| Compound | System | Method | Remark | Core-level Ru 3d5/2 binding energy (from the Fermi level, calibrated to one measured line) [eV] | Core-level Ru 3d5/2 binding-energy shift (relative to the substrate's own line) [eV] |
|---|---|---|---|---|---|
| clean Ru(0001) surface | surface Ru atom (bonded to 9 Ru, and to C of the adsorbate; level with the adsorbate-free surface's top heavy atom; one of 3 alike) beside the adsorbed product of the step Pt(MeCp)Me3 → C9H15Pt* + H* (Pt(MeCp)Me3 dissociates at a C-H bond of the ring's methyl), surface coverage 0.99 nm⁻² | PBEsol ΔSCF on r²SCAN+rVV10 geometries | its lab check passed, but had no case like this; the product may have lower forms | 279.75 | -0.24 |